formula, space group, theory, result
Hf4AlGeN2, P-6m2, DFT (r2SCAN), mean Bader charge (Hf) 1.51 e; mean Bader charge (Al) -0.86 e; mean Bader charge (Ge) -1.20 e; mean Bader charge (N) -1.98 e
Y2Au6Zn, P-3m1, DFT (r2SCAN), volume 20.0 Å³ per atom